Computed values

Task: estimate the r2SCAN+rVV10 result for a surface Al atom (bonded to 3 N, and to F of the adsorbate; 0.1 Å above the adsorbate-free surface's top heavy atom) beside reacted CF2 (split into CF (on Al and N) and F (on Al)) on clean (10-10)-oriented AlN surface (adsorbed at a surface density of 1.08 × 10¹⁴ per cm²) (remark: other products may be lower).
Answer: shortest Al–N bond length 1.92 Å, maximum Al–N bond length 1.93 Å and Al–F bond length to the adsorbate 1.66 Å